First-principles data

compound & space group & case & functional & volume [Å³/atom] \\
\hline
LuScIn4S8 & C2/m & -1% equibiaxial strain in (010) & HSE06 & 23.8 \\